[GAM] Ba4SrCaN2Bi2 (Cmmm): energy of mixing from Ba2SrNBi and Ba2CaNBi in the P4/mmm structure = -1.779 meV/atom